HSE predicts that Na3IrO4 in Cmmm has a calculated band gap of 2.3 eV.
HSE gives HgAs in R-3m a calculated band gap of 0.5 eV.